formula	symmetry	theory	remark	E_form [eV per atom]
Ti2HgIBr3	Cm	revTPSS	doubtful: it includes the strain energy of another functional's geometry	-1.0